Calculated properties

compound  method  remark  enthalpy of reaction at 298 K [kJ mol⁻¹]
homogeneous gas-phase protolytic reaction between Ru(OH)Cl(CO)₃ and H₂O producing Ru(OH)₂(CO)₃ and HCl  CCSD(T)//ωB97X-D3(BJ)  the same calculation in ωB97M-V missed its lab check on transition metals' reaction enthalpies  87.4
formation of CrO(BCl₂O)Cl₃ from CrO₂Cl₂ and BCl₃ via gas-phase addition  PW6B95-D3(BJ)//ωB97X-D3(BJ)  not checked against measurements  40.1
the gas-phase protolysis Rh(CH3O)F5 + CH3OH → Rh(CH3O)2F4 + HF  PBE0-D3(BJ)//ωB97X-D3(BJ)  the same calculation in ωB97M-V missed its lab check on transition metals' reaction enthalpies; spin-contaminated; a ground state's spin is unsure  -117.4
gas-phase conversion of IrCl(CO)₃ to Ir(SiCl₃)(CO)₃ via silylation by SiHCl₃ with release of HCl  r2SCAN-D4//ωB97X-D3(BJ)  not checked against measurements  21.9